Computed values

Task: estimate the GGA-PBEsol result for the B step (close-packed, with a triangular microfacet) on the (111) surface of Cu (Fm-3m) (unreconstructed, one layer high, from the vicinal (331) surface with terraces 5.1 Å wide, for the Cu atom with 9 neighbours within 3.03 Å).
Answer: outward displacement from the bulk site (normal to the vicinal surface) -0.02 Å, mean change in its bond lengths from the bulk -0.6 % and centre of its occupied d states (relative to the Fermi level) -2.57 eV